First-principles data

Sn4Sr [No. 63]
functional: DFT-r2SCAN
mean phonon frequency (Sr): 101 cm-1
mean phonon frequency (Sn): 79 cm-1